When the bimolecular gas-phase exchange TaH(CH3)3Cl + BH3 → TaH2(CH3)3 + BH2Cl is calculated with ωB97X-D3(BJ), the length of the reacting Ta–Cl bond in the first reactant is 2.30 Å, the Mayer bond order of the first reactant's reacting tantalum–chlorine bond is 1.09, the Hirshfeld charge of Ta in the first reactant is 0.65 e, the length of the boron–hydrogen bond that reacts in the second reactant is 1.20 Å, the MBO(B–H) for the reacting bond in the second reactant is 0.98 and the Hirshfeld charge on B in the second reactant is 0.18 e.
When the gas-phase ligand exchange Ta((CH3)3CN)(N(CH3)2)3 + Al(CH3)2Cl → Ta((CH3)3CN)(N(CH3)2)2Cl + Al(N(CH3)2)(CH3)2 is calculated with ωB97X-D3(BJ), the length of the new tantalum–chlorine bond in the first reaction product is 2.35 Å, the MBO(Ta–Cl) for the new bond in the first product is 1.00, the Hirshfeld charge of Ta in the first product is 0.64 e, the r_Al–N (new bond in product 2) is 1.78 Å, the Mayer bond order of the second product's new aluminum–nitrogen bond is 1.14 and the Hirshfeld atomic charge of Al in the second reaction product is 0.57 e.